DFT results

compound, space group, case, method, remark, result
Cd₆Se₅Te, Pm, "Zn incorporated on the Cd sublattice (site 5 of 6), on 1 of 12 sublattice sites", hybrid DFT (HSE06), -, calculated width of the largest electronic gap close to E_F 1.199 eV; calculated energy of the lowest unoccupied state relative to the highest occupied state 1.199 eV
Al₆PAs₅, C222, "Sb incorporated on the As sublattice (site 1 of 3), on 1 of 10 sublattice sites", DFT (r2SCAN), -, substitutional energy 1.0 eV
Sr₆Sb₃O₂(101) surface, I4/mmm, t_film = 14.6 Å, HISS, -, average DOS within approximately ±0.2 eV of the Fermi level 0.528 states/eV per atom
NiFe(100) surface, P4/nmm, t_film = 4.9 Å, DFT (r2SCAN), doubtful: it includes the strain energy of another functional's geometry, surface energy 2.6 J m⁻²
TlHgGaF₆, P312, -, hybrid DFT (HSE06), -, a-axis lattice constant 5.748 Å; c 5.848 Å
Co₂ZnSn₄(10-11) surface, R-3m, t_film = 3.6 Å, hybrid DFT (HSE06), doubtful: it includes the strain energy of another functional's geometry, surface energy 0.9 J m⁻²
HfTiZr₂Se₂O₁₀, Cm, -, SevenNet-l3i5 (machine-learned potential), doubtful: it includes the strain energy of another functional's geometry, HfZrSeO₅–TiZrSeO₅ mixing energy (Pm endmembers as reference) 6.407 meV per atom
TaVW₄(110) surface, P4/mmm, t_film = 4.4 Å, DFT-PBEsol, -, surface energy 3.3 J m⁻²
SrPd₂Au₄(100) surface, I4/mmm, t_film = 3.5 Å, DFT-PBEsol, -, average DOS within approximately ±0.2 eV of the Fermi level 0.814 states/eV per atom
MgZrSc5Sn, Amm2, -, DFT (r2SCAN), -, volume per atom 23 Å³/atom
VSn₂NbS₈, P2/m, "Se incorporated on the S sublattice (site 2 of 4), on 1 of 16 sublattice sites", DFT (LDA), -, average DOS within approximately ±0.4 eV of the Fermi level 0.367 states/eV per atom; spin polarization near the Fermi level 45.46 %; total spin magnetic moment of the cell 3.565 Bohr magnetons; highest spin moment of any atom 1.358 Bohr magnetons
MgMnIn₄Se₈, R3m, -, r2SCAN+rVV10, not the ground state, average DOS within approximately ±0.4 eV of the Fermi level 0.100 states/eV per atom; spin polarization near the Fermi level 92.80 %; highest spin moment of any atom 4.500 Bohr magnetons
Cs4Re6Se13, C2/c, -, HISS, -, calculated width of the largest electronic gap close to E_F 2.227 eV; calculated energy of the lowest unoccupied state relative to the highest occupied state 2.227 eV
Sr₂HfSe₄, P2₁/m, -, hybrid DFT (HSE06), -, calculated electronic band gap 3.0 eV
Au₃Ag, Pmm2, -, DFT-PBEsol, -, optical reflectance for 589 nm light 68.72 %; index of refraction at 589 nm 1.133; optical extinction coefficient at a wavelength of 589 nm 3.152; index of refraction at 193 nm 1.439; optical extinction coefficient at a wavelength of 193 nm 1.350
TiAgAl₂, P4/mmm, -, DFT (r2SCAN), -, a-axis lattice constant 2.884 Å; c 7.748 Å